Na2LiCu3C6 (R32), on the lattice of Na2LiAu3C6 by DFT (PBEsol) (remark: doubtful) => directionally averaged hole effective mass (harmonic mean) 1.787 m_0
monoclinic Mo2S3Se3Ta (Cm, No. 8) by HSE06+D3(BJ) => calculated band gap Eg 0.00 eV
tetragonal AgPt4Sb3Sr2 (P-4m2, No. 115), -4.5% [001] uniaxial strain, lateral dimensions fixed by DFT (r2SCAN) => calculated band gap Eg 0.00 eV
trigonal BrCaO6Rh (P312, No. 149), (0001) biaxial strain, ε∥ = +2.4%, ε⊥ = 0 by hybrid DFT (HSE06) => average nearest-neighbour interatomic distance 1.912 angstrom, shortest bond length from Ca to its first coordination sphere 2.419 angstrom, distance from Ca to its farthest first-shell neighbor 2.419 angstrom
monoclinic AsSb2SeY4 (P2/m, No. 10) by HISS => calculated band gap Eg 0.00 eV
tetragonal MnTiW2 (P4/nmm, No. 129), +1.2% isotropic strain within the (001) plane by DFT (r2SCAN) => lattice parameter a 4.397 angstrom, c 6.121 angstrom, mass per unit volume 13.20 g/cm3, average nearest-neighbour interatomic distance 2.648 angstrom, shortest bond length from W to its first coordination sphere 2.657 angstrom, distance from W to its farthest first-shell neighbor 3.208 angstrom
Mg2ScPd9 (R-3m) by DFT (r2SCAN) => D(E) averaged from about 0.4 eV below to about 0.4 eV above EF 0.611 states/eV per atom
Cd2HgZn2Te5 (R3m), R3m order with 10% unlike pairs by DFT (r2SCAN) => energy difference ΔE with respect to the R3m arrangement having 20% dissimilar-atom pairs -0.267 meV atom⁻¹